r2SCAN+rVV10 shifted to the HSE06 gap predicts that C9H3BrOS2 (P-1) has a refractive index at 589 nm in a direction 53° from the b axis of 1.98, a n (λ = 589 nm, E at 33° to c) of 2.06 and a refractive index at 589 nm in a direction 51° from the b axis of 2.43.

r2SCAN+rVV10 shifted to the HSE06 gap gives Rb4Sm3NpS8 (R-3m) a refractive index at 589 nm (E ⊥ c) of 2.52 and a refractive index for 589 nm light polarised parallel to the c-axis of 2.15.